Simulation summary

gas-phase dissociative ionization e⁻ + MoCl5(hmds) → MoCl5⁺ + hmds + 2 e⁻, hmds: bis(trimethylsilyl)amido by r2SCAN-D4//ωB97X-D3(BJ) (remark: not checked against measurements) -> thermochemical threshold at 0 K 10.29 eV
aminated monoclinic HfO2(001), with 3.8 bridging NH2 and 3.8 bridging OH per nm², O atom (in C7H5CoO2; bonded to C, and to Hf of the surface) of reacted CoCp(CO)2 (turned into C7H7CoNO2 (with NH2 from the slab, on Hf)), coverage 0.95 per nm² by r2SCAN on r2SCAN+rVV10 geometries (remark: the surface is metastable, as it has a lower form; other products may be lower) -> initial-state Bader charge of O (no core hole) -1.25 e, final-state Bader charge of O, including the core-hole charge -0.76 e, change in adsorbate Bader electron population from the ground state to the core-hole state (overestimates electron transfer) 0.18
surface reaction NbBr5_ad → NbBr4_ad + Br_ad on Si-terminated NbSi2(10-12) in the presence of 9.8 coadsorbed H per nm², 1.53 nm² cell by RPBE//rev-vdW-DF2 (remark: the surface itself rearranges; the layer rearranges into a higher form than its reference, and a lower one may exist) -> saddle-point energy with respect to the gaseous reactant 0.54 eV, ΔEa,app (covered − clean), with gas-phase reference states 1.50 eV
F-43m InAs host with yttrium incorporated at 3.12% of the indium lattice positions (5.6×10²⁰ cm⁻³), periodic array of neutral dopants, at the undoped r2SCAN+rVV10 lattice, no spin-orbit coupling by r2SCAN meta-GGA (remark: not checked against measurements) -> rms electron–impurity matrix element times supercell volume at momentum transfer 0.90 Å⁻¹, 1.27 eV from the band edge 110 eV Å³
surface reaction CHCHCCO_ads → CHCHC_ads + CO_ads over Ir(100) by RPBE//rev-vdW-DF2 -> reaction barrier measured from the adsorbed reactant 0.45 eV
rhombohedral yttrium oxyfluoride, Ag(i) by r2SCAN meta-GGA (remark: the spin is unsure; a lower state may be missing) -> number of unpaired electrons (q = +2) 1, number of unpaired electrons (q = +1) 0.0, number of unpaired electrons (q = -1) 0.0, μ_Ag in the PAW sphere at defect charge state q = +2 0.40 μ_B
H-terminated Si(111) (apart from the reaction site), gain peak (mostly the Si-H stretch of SiH bonded to three Si) in the infrared difference spectrum (after less before, reacting groups only, field normal to the surface, 20 cm-1 line width) of the step SiH2Cl2(g) → SiHCl2* + H* (at two neighbouring top atoms (bare Si and bare Si)), 1.2 nm² cell by r2SCAN+rVV10 (remark: not checked against measurements; the product may have lower forms) -> IR intensity gain per cell, expressed as a single line of equal peak height 17 km/mol
amorphous mixed oxide of indium, gallium and zinc in the atomic proportions 2:3:1, Zn atom (bonded to 6 O; to 5 O without the defect; 2.17 Å from the defect) at interstitial H (charge -1; as a hydroxyl; nearest metals Zn at 2.2 Å, In at 2.4 Å, In at 2.6 Å, In at 2.8 Å and Ga at 3.3 Å) by r2SCAN meta-GGA (remark: not checked against measurements; a learned potential made the glass; metals trap two of the electrons, and in HSE06 such forms are almost never as stable as charge +1; without the cell's charged background, about 0.2 eV higher per unit of positive charge; with the core hole its sign may differ) -> Zn 1s BE shift (initial state only) vs. mean Zn BE of the defect-free film -0.15 eV, initial-state Zn 1s core-level binding energy shift relative to the same atom in the defect-free structure -0.10 eV
amorphous In-Ga-Zn oxide (In:Ga:Zn = 3:2:1), O atom (neighbours Zn at 1.94 Å (which has 4 O), In at 2.09 Å (5 O), In at 2.10 Å (5 O)), defect-free, quenched sample 2, 1 eV broadening, energy scale calibrated to ZnO's measured peak by r2SCAN with a full core hole (remark: such values missed their lab check; a learned potential made the glass) -> oxygen K-edge XAS onset (0.25 Mb cross-section threshold) 531.37 eV, normalized first moment of the O K-edge XAS spectrum over 528–548 eV 538.21 eV, energy of the 1st of 4 peaks in the oxygen K-edge X-ray absorption spectrum 533.3 eV, O K-edge photoabsorption peak location (no. 2 of 4) 535.5 eV, oxygen K-edge NEXAFS peak position (3rd peak out of 4) 538.0 eV, X-ray absorption peak energy Ep (O K edge, 4th of 4 peaks) 544.6 eV
bare GaN(10-10), surface Ga atom (bonded to 3 N, and to O of the adsorbate; level with the adsorbate-free surface's top heavy atom; one of 2 alike) beside reacted RuO4 (split into O3Ru (on Ga and N) and O (on Ga)), coverage 1.01 per nm² by r2SCAN ΔSCF on r2SCAN+rVV10 geometries (remark: its lab check passed, but had no case like this; its calibration, in a metal, may not carry over; other products may be lower) -> BE(Ga 2p3/2) relative to E_vac of the surface prior to adsorption (single-line experimental calibration) 1121.77 eV
vanadium mononitride in P-6m2, Rh solute, rich limits set by the pure elements or spontaneous vacancies, ignoring other compounds by optB86b-vdW on r2SCAN geometries (remark: not checked against measurements) -> equilibrium interstitial diffusion activation energy Q in the V-rich limit, measured from its lowest-energy site 8.57 eV, equilibrium interstitial diffusion activation energy Q in the N-rich limit, measured from its lowest-energy site 11.30 eV
a-In-Zn-O (cation ratio In:Zn = 1:2), In atom (bonded to 6 O at 2.14 to 2.30 Å), defect-free, quenched sample 3 by r2SCAN meta-GGA (remark: such values missed their lab check, which had only other elements; a learned potential made the glass) -> ¹¹⁵In C_Q 214 MHz, EFG asymmetry parameter η 0.42